DFT results

We ran transition-state theory on r²SCAN+rVV10 (no better than guessing on published processes) on the initial uptake of bis(ethylcyclopentadienyl)ruthenium after the inhibitor diethyl disulfide (100 Pa; a layer with a one-molecule gap in each cell wherever it stays) on bare Ru(0001) versus methylated amorphous SiO2 (SiOCH model) with 2.8 Si-CH3 per nm² and 1.4 OH per nm² (at 10 Pa precursor) (remark: this method missed its lab check on sticking probabilities; first steps on ideal surfaces, not a film's selectivity; one patch of a glass that a learned potential made; the slab may have a lower form; this approach missed its lab check on selectivity; uptake on Ru(0001) is rough; uptake on SiOCH may be too high) and found that its base-10 logarithm of the uptake rate on Ru(0001) relative to SiOCH at 250 °C is 18.6 and its base-10 logarithm of the uptake rate on Ru(0001) relative to SiOCH at 350 °C is 15.6.